First-principles data

Crystal	System	Theory	Remark	²⁵Mg Fermi contact term a_iso [MHz]	²⁵Mg axial hyperfine parameter b (A∥ = a + 2b) [MHz]
anatase (titanium dioxide)	Mg-F pair (Mg_{Ti}–F_{O}), charge 0, spin 1/2, about C2v symmetry, nucleus: Mg with 5 O at 2.03 to 2.17 Å and 1 F at 2.08 Å, part of the defect, 2.17 Å from the atom with the most spin	PBEsol on HSE06 geometries	this charge is never the stable one; the isotropic part lacks core polarization	1.51	-0.22